DFT results

C12H12N2O2S2 (space group P21/c, No. 14) / r2SCAN+rVV10 / energy separation ΔE to the next valence band 0.00 eV